{"formula": "bcc Ca", "xc": "MACE-MPA-0 (machine-learned potential)", "total energy with respect to the face-centered cubic phase [meV/atom]": -0.43}
{"formula": "bcc Ag", "xc": "EAM (force field)", "total energy with respect to the face-centered cubic phase [meV/atom]": 36.81}
{"formula": "Pb", "sg": "Im-3m", "xc": "EAM (force field)", "total energy with respect to the face-centered cubic phase [meV/atom]": 15.64}